compound & symmetry & system & method & remark & result \\
\hline
Cr$_{3}$HfTi$_{2}$N$_{6}$ & P3m1, no. 156 & neutral N vacancy defect (site 2 of 6), periodic cell with 48 atoms & PBEsol+DMFT & - & long-time d-shell moment in the paramagnet (maximum over sites) 2.692 μ_B; maximum equal-time d-shell moment 2.970 μ_B \\
fluorite NpO$_{2}$ & - & (110) surface, t$_{film}$ = 9.4 Å & TASK & doubtful & work function φ 2.29 eV \\